Calculations on rhombohedral Sn7S6Se (R-3) (under biaxial strain of +0.75% in the (11-20) plane) with PET-MAD-S 1.6 (machine-learned potential) yield an energy relative to the unstrained cell of 0.501 meV/atom and a mean in-plane stress, positive in tension of 0.407 GPa.
Calculations on monoclinic Y2TiMoCSi2 (Cm) with HSE06 yield an energy of formation of -0.72 eV per atom.